DFT (r2SCAN) gives Bi2VHf6 (space group P-62m) an electrons per atom (filled shells, Bi 6p) of 3.6 and a band centre from the Fermi level (filled shells, Bi 6p) of -3.85 eV.

DFT (r2SCAN) predicts that Al6ScY (space group P-6m2) has an absorption of a small sphere in water (400 to 700 nm) of 9.9 μm²/μm³ and an absorption of a small sphere in water (700 to 1350 nm) of 4.2 μm²/μm³.

DFT (r2SCAN) gives BiSn3Pt4Sr2 (space group P-4m2) a field gradient Vzz (Sr) of -1.05 ×10²¹ V/m², a field gradient's asymmetry (Sr) of 0.88, a quadrupole coupling size (Sr) of 7.73 MHz, a highest NQR line (Sr) of 1.20 MHz, a field gradient Vzz (Bi) of -33.7 ×10²¹ V/m² and a field gradient's asymmetry (Bi) of 0.00.

DFT (r2SCAN) predicts that Li4P2S6 (space group P-3m1) has an electron density of states mass of 1.5 m_e, an effective density of conduction states at 300 K of 4.7e+19 per cm³, a distance to the next conduction band of 0.01 eV, a hole mass of 0.81 m_e, a hole density of states mass of 1.3 m_e and an effective density of valence states at 300 K of 3.7e+19 per cm³.

DFT (r2SCAN) gives AlRh6Ti (space group P4/mmm) a colour CIELAB (L*) of 86, a colour CIELAB (a*) of 1, a colour CIELAB (b*) of 2 and a colour CIELAB (C*) of 3.

DFT (r2SCAN) gives ZnRh5Mg2P2 (space group P4/mbm) a formation energy of -0.7 eV/atom.

DFT (r2SCAN) predicts that Ir2MnZr3 (space group P4/mmm) has a theoretical band gap of 0.0 eV.

r2SCAN shifted to the HSE06 gap gives Bi4B4O14 (space group P-1) a refractive index at long wavelengths of 2.05, an electronic permittivity of 4.20, a refractive index at 589 nm of 2.14, a birefringence at long wavelengths of 0.173, a birefringence at 589 nm of 0.259 and an onset of direct absorption at 1 per μm of 1.86 eV.

DFT (r2SCAN) predicts that AlNbZr2 (space group P4/mmm) has a mean interband ε2 from 800 to 2500 nm of 31.

r2SCAN+U gives V5Cr2Li5O12 (space group P1) a net magnetic moment of 0.0 μB/atom.

r2SCAN+U predicts that SrCaFeNbO6 (space group F-43m) has a density of 5.00 g/cm³.

hybrid DFT (HSE06) predicts that chalcopyrite NaPN2 (space group I-42d) has a theoretical band gap of 6.2 eV.

r2SCAN+rVV10 predicts that La2CaSe4 (space group P2/m) has an electron density of states mass of 0.72 m_e, an effective density of conduction states at 300 K of 1.5e+19 per cm³, a distance to the next conduction band of 1.25 eV, a hole mass of 1.5 m_e, a hole density of states mass of 2.6 m_e and an effective density of valence states at 300 K of 1.1e+20 per cm³.

r2SCAN+U predicts that BaCaCoF6 (space group P-31c) has a mean Bader basin volume (Ba) of 26.6 Å³, a mean Bader basin volume (Ca) of 11.7 Å³, a mean Bader basin volume (Co) of 9.3 Å³ and a mean Bader basin volume (F) of 17.2 Å³.

DFT (r2SCAN) predicts that In (space group Fddd) has an elastic constant (C11) of 58.9 GPa, an elastic constant (C12) of 43.1 GPa, an elastic constant (C13) of 25.7 GPa, an elastic constant (C22) of 52.0 GPa, an elastic constant (C23) of 37.2 GPa and an elastic constant (C33) of 56.6 GPa.

r2SCAN+rVV10 shifted to the HSE06 gap predicts that C20H36N4O4P2S4 (space group P-1) has a refractive index at 589 nm (at 46° from c) of 1.61, a refractive index at 589 nm (at 55° from c) of 1.82 and a refractive index at 589 nm (at 37° from a) of 1.95.